InSbSeTe2 in R3m, sheet, 1 layer by vdW-DF-C09 (remark: doubtful) => electron affinity 4.26 eV
SnSi2Ge3 in Imm2 by DFT-LDA => volume 22.8 Å³ per atom
BN in P-6m2 by GGA-PBEsol => mean electron effective mass 0.83 electron masses
CoAuC2Se2(010) surface in Pc, 5.6 Å thick layer by HSE => electron affinity 4.06 eV
HfTiB4 in P6/mmm, neutral Ti-site vacancy (VTi), vs. pure elements, 24 atoms/cell by r²SCAN => formation energy 5.62 eV
rutile (TiO2), (100) surface, 4.6 Å thick layer by HSE => electron affinity 4.24 eV [experiment: TiO2 (rutile, P42/mnm): electron affinity = 3.9 eV (approximate)]
InHF2 in P4/mmm, Zr substituting for In, 1 in 8 by GGA-PBEsol (remark: doubtful: it includes the strain energy of another functional's geometry) => substitution energy -4.11 eV
LiTi2O4 in I41/amd by GFN1-xTB (tight binding) => density of states within about 0.4 eV of the Fermi level 0.501 states/eV per atom
TaW2Mo2(010) surface in Fmm2, 4.5 Å thick layer by EAM (force field) => surface energy 2.28 J/m²
Cu2FeSnS4 in Fmm2, Sb substituting for Sn, 1 in 4 by GGA-PBE => substitution energy 0.87 eV
theta-TaN, neutral Ta-site vacancy (VTa), in the nitrogen-rich limit, using a cell of 36 atoms by PET-OMat-S (machine-learned potential) => formation energy -0.08 eV
CrNbC2, (11-20) slab, ~7 Å thick, indexed on the ordered crystal's axes, outermost Cr replaced by Zr by GGA-PBE (remark: doubtful) => work function 3.41 eV